DFT results

Q: What does BEEF-vdW give for the monoclinic Co-Pt-Ni compound Co2PtNi8(001) surface (space group C2/m) (16.1 Å thin film)?
A: The magnetic moment is 0.82 μB per atom.

Q: What does WC give for the (100) facet of tetragonal Ta2VSi2 (tantalum vanadium silicide) (space group P4/mbm) (12.9 Å thin film)?
A: The electron work function is 4.44 eV.